First-principles data

AgCd$_2$Se$_4$Tl (Cm, monoclinic) | r²SCAN | shear modulus: 13 GPa | Young modulus: 36 GPa
Ba$_2$CuO$_7$Si$_2$ (P$\bar{4}$2$_1$m, tetragonal) | r2SCAN+U | shear modulus: 43 GPa | Young modulus: 112 GPa
hexagonal CW | r²SCAN | shear modulus: 296 GPa | Young modulus: 715 GPa [expt.: shear modulus = 265 GPa, Young's modulus = 700 GPa (hexagonal)]
Ag$_3$FeO$_8$V$_2$ (C2/c, monoclinic) | r²SCAN | shear modulus: 22 GPa | Young modulus: 61 GPa
Zr2AlN (P63/mmc) | r²SCAN | shear modulus: 105 GPa | Young modulus: 255 GPa
Ba$_5$Bi$_2$O$_2$ (P4/mmm, tetragonal) | r²SCAN | shear modulus: 17 GPa | Young modulus: 44 GPa
PPrS (Pnma, orthorhombic) | r2SCAN+rVV10 | shear modulus: 50 GPa | Young modulus: 124 GPa
Ge3As2P (C2/m) | r2SCAN+rVV10 | shear modulus: 26 GPa | Young modulus: 62 GPa